{"formula": "Mo", "sg": "Im-3m", "case": "step running along the [001] direction on the (110) facet, vicinal (210), 6.6 Å terraces, step height 1 ML, no reconstruction, Mo site with CN = 11 for r_cut = 3.25 Å", "xc": "PBEsol", "outward displacement from the bulk site (normal to the vicinal surface) [Å]": -0.04, "mean change in its bond lengths from the bulk [%]": -0.3, "centre of its occupied d states (relative to the Fermi level) [eV]": -2.24}
{"formula": "α-cristobalite SiO₂(101) surface with 4.9 single silanol groups per nm²", "case": "band of the symmetric Mo-Cl stretch of Cl bonded to Mo (one mode per cell) at the reacting site before the step O-MoCl4* + H2O → O-MoCl3(OH)* + HCl (earlier: MoCl5 binds at O-H and loses Cl as HCl), 1.6 nm² supercell", "xc": "PBEsol", "remark": "such values missed their lab check in r2SCAN+rVV10; less sure, as it couples to atoms that were held", "harmonic wavenumber [cm-1]": 403}
{"formula": "gas-phase dissociative ionization e⁻ + ZrCl(NMe2)2 → ZrCl(NMe2) + NMe2⁺ + 2 e⁻", "xc": "ωB97M-V//ωB97X-D3(BJ)", "remark": "not checked against measurements; a ground state's spin is unsure; the ion is taken intact, though it has a lower isomer", "thermochemical threshold energy at 0 K [eV]": 12.85}
{"formula": "gaseous HfCp2F2⁻", "case": "doublet, anion of: bis(cyclopentadienyl)difluorohafnium", "xc": "ωB97X-D3(BJ)", "remark": "more diffuse functions might bind the anion more; the ion is at best metastable", "Hirshfeld charge on the Hf atom [e]": 0.49, "Hirshfeld charge on each cyclopentadienyl ligand [e]": -0.38, "Hirshfeld charge on each F atom [e]": -0.37, "Hirshfeld spin population on the Hf atom": 0.44, "Hirshfeld spin population on each cyclopentadienyl ligand": 0.25, "Hirshfeld spin population on each F atom": 0.04}
{"formula": "amorphous ternary oxide containing indium and gallium in a mole ratio of 1 to 5", "case": "Ga atom (neighbours O at 1.89, 1.91, 1.93, 1.93 and 2.01 Å; nearest metal Ga at 2.87 Å; 3.29 Å from the defect) at an O vacancy holding one H (charge 0; as H on metal; the missing O was bonded to 3 Ga; nearest metals Ga at 1.8 Å, Ga at 1.9 Å, Ga at 2.2 Å, Ga at 3.3 Å and In at 3.9 Å)", "xc": "r2SCAN", "remark": "not checked against measurements; a learned potential made the glass; the structure isn't a minimum in HSE06; this method's Ga and In couplings were 30 to 70% too small in two measured radicals; the isotropic part lacks core polarization; this form is never the stable one in HSE06", "isotropic ⁶⁹Ga hyperfine coupling [MHz]": 136, "principal ⁶⁹Ga hyperfine value (smallest in size) [MHz]": 131, "principal ⁶⁹Ga hyperfine value (middle in size) [MHz]": 132, "principal ⁶⁹Ga hyperfine value (largest in size) [MHz]": 145}
{"formula": "InGaZnO₄ (amorphous)", "case": "O atom (bonded to 1 In, 2 Ga and 1 Zn; 2.90 Å from the defect) at an O vacancy holding one H (charge +1; as H on metal; the missing O was bonded to 2 Ga and 1 Zn; nearest metals Ga at 1.8 Å, Zn at 1.8 Å, Ga at 2.9 Å, Zn at 3.8 Å and Ga at 3.9 Å)", "xc": "r2SCAN", "remark": "such values missed their lab check; a learned potential made the glass", "quadrupole coupling C_Q of ¹⁷O [MHz]": 3.25, "field-gradient asymmetry η": 0.38}
{"formula": "InP", "sg": "F-43m", "case": "under uniaxial tension along [221], all other stress components relaxed", "xc": "r2SCAN", "strain energy (at 15% tensile strain) [meV/atom]": 148.1, "strain energy (at 17.5% tensile strain) [meV/atom]": 191.1, "strain energy (at 20% tensile strain) [meV/atom]": 235.4, "strain energy (at 22.5% tensile strain) [meV/atom]": 279.2}
{"formula": "Al3Sc", "sg": "Pm-3m", "case": "Zr on Al's site at the superlattice intrinsic stacking fault on (111), with a shift of 1/3[-1-12]", "xc": "r2SCAN", "Bader charge of Zr (on the site nearest the fault plane) [e]": 0.52, "distance from Zr to its nearest atom (on the site nearest the fault plane) [Å]": 2.862, "Bader charge of Zr (far from the fault) [e]": 0.52, "distance from Zr to its nearest atom (far from the fault) [Å]": 2.89, "relaxation volume (far from the fault) [Å³]": 13.3}
{"formula": "MoSi₂", "sg": "I4/mmm", "case": "Pt diffusion by exchange with a vacancy, substitutional on the Mo site, paired with V_Mo", "xc": "optB86b-vdW on r2SCAN geometries", "remark": "not checked against measurements; may not be converged with the cell's size", "solute-vacancy binding energy (positive if they attract) [eV]": 0.28}
{"formula": "4H-SiC", "case": "S_C, 4H phase, 1×10²⁰ cm⁻³ defects on C h sites, charge state +2, without free-carrier scattering", "xc": "HSE06 (partly with r2SCAN force constants) + T-matrix and Boltzmann transport", "remark": "the same calculation in r2SCAN missed its lab check on dopants that give free carriers", "mean phonon-defect scattering rate from the mass change alone (2 THz) [ns⁻¹]": 0.037, "mean phonon-defect scattering rate from the mass change alone (3 THz) [ns⁻¹]": 0.20, "mean phonon-defect scattering rate from the mass change alone (4 THz) [ns⁻¹]": 0.72, "mean phonon-defect scattering rate from the mass change alone (6 THz) [ns⁻¹]": 5.3, "mean phonon-defect scattering rate from the mass change alone (8 THz) [ns⁻¹]": 32, "mean phonon-defect scattering rate from the mass change alone (12 THz) [ns⁻¹]": 18}
{"formula": "an isolated pair of neutral B and Ta atoms", "case": "lowest electronic state found, positive if the Ta end is positive", "xc": "scalar-relativistic r2SCAN", "dipole moment (0.45 Å apart) [D]": 1.10, "dipole moment (0.5 Å apart) [D]": 1.24, "dipole moment (0.6 Å apart) [D]": 1.80, "dipole moment (0.7 Å apart) [D]": 2.41, "dipole moment (0.8 Å apart) [D]": 2.98, "dipole moment (0.9 Å apart) [D]": 0.02}
{"formula": "breaking of the Si-O bond in a cluster model of SiO₂, Si(OH)₂F-OSi(OH)₃, by HF with H₃O⁺ participation in the aqueous phase", "case": "with 3 extra water molecules treated explicitly, 1 mol L⁻¹ preassembled etchant, via an associative pathway", "xc": "r2SCAN-D4/SMD//B3LYP-D4", "remark": "this method missed its lab check", "Gibbs energy barrier at 25 °C (largest rise from the reactants or any minimum reached first) [kJ/mol]": 35.7, "log10 of the Eyring rate per bond in s⁻¹ (25 °C, 1 mol/L of preassociated etchant)": 6.5}